Computed values

melt-quenched amorphous Se82As18 by r2SCAN+rVV10 (remark: a learned potential made the glass; its conductivities tend to be high) → Cahill-Pohl minimum thermal conductivity at 300 K 0.24 W m⁻¹ K⁻¹, Cahill-Pohl minimum thermal conductivity at high temperature 0.24 W m⁻¹ K⁻¹, longitudinal sound velocity v_l 2.03 km s⁻¹, shear-wave velocity V_S 1.07 km s⁻¹
melt-quenched amorphous C0.7H0.3 (2.425 g/cc) by r2SCAN+rVV10 (remark: a learned potential made the glass; the glass is under strong stress; this method failed its lab check; its conductivities tend to be low) → Allen–Feldman thermal conductivity κ_AF at T = 100 K 0.418 W m⁻¹ K⁻¹, Allen–Feldman thermal conductivity κ_AF at T = 150 K 0.759 W m⁻¹ K⁻¹, Allen–Feldman thermal conductivity κ_AF at T = 200 K 1.09 W m⁻¹ K⁻¹, Allen–Feldman thermal conductivity κ_AF at T = 250 K 1.38 W m⁻¹ K⁻¹, Allen–Feldman thermal conductivity κ_AF at T = 400 K 2.02 W m⁻¹ K⁻¹, Allen–Feldman thermal conductivity κ_AF at T = 500 K 2.28 W m⁻¹ K⁻¹
melt-quenched amorphous O60Y40, H atom occupying an O site (H_O), average over sites by HSE06 (remark: this method missed its lab check; a learned potential made the glass) → 0 → +1 charge transition level above the valence band top, atoms fixed in the relaxed structure of charge state 0 3.28 eV, vertical charge transition level below the CBM, charge 0 to +1 1.95 eV, -1 → 0 charge transition level above the valence band top, atoms fixed in the relaxed structure of charge state -1 3.71 eV, vertical charge transition level below the CBM, charge -1 to 0 1.53 eV
a-Cu69Hf31 by r2SCAN (remark: a learned potential made the glass) → ρ 11.161 g cm⁻³, average coordination number Z 11.967, average bond distance 2.733 Å, formation energy per atom -0.064 eV atom⁻¹